DFT results

We ran r2SCAN+U, at the ground state's structure on Ba₃Si₄B₄O₁₇ (P1, #1) and found that its predicted position of the Eu(II) 5d state below the host CB edge is 0.68 eV.